Simulation summary

[HSE] AIS (AgInS2) (space group Pmn21, orthorhombic): formation enthalpy = -0.5 eV per atom
[HISS] intermetallic Sc2CoIn (space group P4/mmm, tetragonal), -1% isotropic strain within the (100) plane: average volume per atom = 19 Å^3/atom